- Zr₂PdAl₂(100) [P4/mbm, #127], 12.9 Å thick film: PBEsol work function 3.6 eV
- Zr2TiCo3Cu6 [Fmmm]: HSE06 calculated bandgap energy 0.0 eV
- Nb₂WReSe₈ [Pmm2, #25], neutral Se vacancy defect (site 3 of 4), periodic cell with 24 atoms: HSE06 density of electronic states g(E) within roughly 0.4 eV on either side of the Fermi level 0.209 states/eV per atom, spin polarization near EF -58.48 %, total magnetic moment per cell 3.977 μB, largest atomic spin magnetic moment 0.612 μB
- Ti₃Cu₄Si₂(101̄0) [P6̄2m, #189], 15.7 Å thick film: AM05 density of electronic states g(E) within roughly 0.2 eV on either side of the Fermi level 0.571 states/eV per atom
- La₂Pd₃AgP₄ [P4̄m2, #115], neutral Pd vacancy defect (4-fold site), 40-atom host supercell, chemical potentials taken from the elemental phases: r²SCAN+SOC E_form 1.2 eV
- SrAg₂GaGe [I4mm, #107], Cu-on-Ag substitution, on 1 of 10 sublattice sites: r²SCAN substitutional energy 0.1 eV
- Zr₆FeAs₂ [P31m, #157], Si-on-As substitution, on 1 of 6 sublattice sites: PBEsol density of electronic states g(E) within roughly 0.4 eV on either side of the Fermi level 0.911 states/eV per atom
- Ti7Nb3Ga3Sb3 [P-62m], neutral Ti vacancy (8-fold site), 32-atom cell, from the pure elements: PET-MAD-S 1.6 (machine-learned potential) E_form 1.6 eV
- Ti₅Ge₃ [P3̄1m, #162], Ga-on-Ge substitution, on 1 of 18 sublattice sites: r²SCAN+D3(BJ) (remark: doubtful: it includes the strain energy of another functional's geometry) substitutional energy 0.7 eV
- La6NbO12 [R-3], (10-11) surface, 13.2 Å film: r²SCAN calculated bandgap energy 0.0 eV
- Mg₃CdZn₃O₇ [Cm, #8], neutral O self-interstitial, periodic cell with 28 atoms: HSE06 calculated widest DOS gap near the Fermi level EF 3.047 eV, calculated occupied-unoccupied gap 3.047 eV
- CoNi₆Ge₄ [P3m1, #156], neutral Ge self-interstitial, 33-atom host supercell, chemical potentials taken from the elemental phases: r²SCAN E_form 0.5 eV
- AgCuBiO₄ [Imma, #74], neutral Bi-on-Cu antisite, periodic cell with 28 atoms: GAM (remark: doubtful: the run may have ended in a false, metastable or unconverged electronic or spin state) density of electronic states g(E) within roughly 0.4 eV on either side of the Fermi level 0.375 states/eV per atom, total magnetic moment per cell 0.001 μB, largest atomic spin magnetic moment 0.000 μB
- Pt₇ZnSi₂ [I4/mmm, #139], neutral Si self-interstitial, periodic cell with 30 atoms: r²SCAN maximum atomic displacement in the host lattice 0.136 Å
- BaIrPtS4O2 [C2]: r²SCAN mass density 6.134 g/cm³, avg. NN distance rNN 2.196 Å, lattice parameter along the a axis 5.589 Å, b-axis lattice constant 10.46 Å, lattice parameter c 6.396 Å, conventional unit-cell parameter β 97.59 degrees
- SrMn2F6 [P-31m], (10-11) surface, 14.0 Å film: HSE06 surface energy 0.4 J/m²
- Co7Pd2Ni [P3m1]: r²SCAN density of electronic states g(E) within roughly 0.4 eV on either side of the Fermi level 0.746 states/eV per atom, spin polarization near EF -65.90 %, largest atomic spin magnetic moment 2.131 μB
- PdAu₄Ag₄(001) [I4/mmm, #139], 6.0 Å thick film: EAM (force field) surface energy 1.1 J/m²
- InGa7N8 [Pm], Al substituting for Ga (site 2 of 7), 1 in 14: PBEsol+D3(BJ) (remark: doubtful: it includes the strain energy of another functional's geometry) substitutional energy -1.8 eV
- Ba₅Ca [P6̄2m, #189]: PET-OMAD-S (machine-learned potential) ΔEf 0.0 eV atom⁻¹
- NiAl₂O₄ [I4₁/amd, #141], Ta-on-Ni substitution, on 1 of 4 sublattice sites: PBEsol substitutional energy -1.9 eV
- FeCo2Pt5Ni2 [P2/m], (110) surface, 6.9 Å film: PBEsol density of electronic states g(E) within roughly 0.2 eV on either side of the Fermi level 1.321 states/eV per atom, spin polarization near EF -54.56 %, largest atomic spin magnetic moment 3.107 μB
- Nb₃CAs [Cmcm, #63]: PBEsol+DMFT maximum long-time d-shell magnetic moment in the paramagnetic phase 0.103 μB, largest unscreened (instantaneous) d-shell local moment 1.709 μB, quasiparticle mass renormalisation 1.089
- AlBrI2 [Cm], neutral Al vacancy, 36-atom cell, from the pure elements: r²SCAN+D4 (remark: doubtful: it includes the strain energy of another functional's geometry) E_form 4.4 eV